Formula & System & Theory & Remark & Result \\
\hline
unsupported (111) nanosheet comprising 3 cationic layers of orthorhombic Pca21-HfO$_2$ & polar direction c, 45 Å² surface cell with 1 H⁺ attached to the negative face and 1 OH⁻ to the positive face & r²SCAN+rVV10 & not checked against measurements & interplanar spacing of cation planes 1 and 2, indexed from the surface the polarization points toward 2.954 Å; interplanar spacing of cation planes 2 and 3, indexed from the surface the polarization points toward 2.922 Å \\
slab model of the antipolar orthorhombic Pbca ZrO$_2$ (001) surface (free-standing, 6 cation layers) & indexed in a 10.1 × 5.3 × 5.1 Å basis, double-sided H$_2$O adsorption, 2 per side per 53 Å² cell & r²SCAN+rVV10 & not checked against measurements & cation layer 1–2 spacing (surface layer = 1, avg. of both sides) 2.481 Å; cation layer 2–3 spacing (surface layer = 1, avg. of both sides) 2.541 Å; cation layer 3–4 spacing (surface layer = 1, avg. of both sides) 2.536 Å \\
unsupported (010) nanosheet comprising 4 cationic layers of orthorhombic Pca21-Hf$_{0.5}$Zr$_{0.5}$O$_2$ & P$_s$ along c, interleaved Hf and Zr atomic layers, double-sided H$_2$O adsorption, 2 per side per 27 Å² cell & r²SCAN+rVV10 & not checked against measurements & cation layer 1–2 spacing (surface layer = 1, avg. of both sides) 2.312 Å; cation layer 2–3 spacing (surface layer = 1, avg. of both sides) 2.694 Å \\
free-standing brookite TiO$_2$(001) slab with 10 cation layers & pristine surface, indexed using lattice parameters 9.2, 5.4 and 5.1 Å & r²SCAN+rVV10 & not checked against measurements & cation layer 1–2 spacing (surface layer = 1, avg. of both sides) 2.795 Å; cation layer 2–3 spacing (surface layer = 1, avg. of both sides) 2.551 Å; cation layer 3–4 spacing (surface layer = 1, avg. of both sides) 2.559 Å; cation layer 4–5 spacing (surface layer = 1, avg. of both sides) 2.556 Å; cation layer 5–6 spacing (surface layer = 1, avg. of both sides) 2.563 Å \\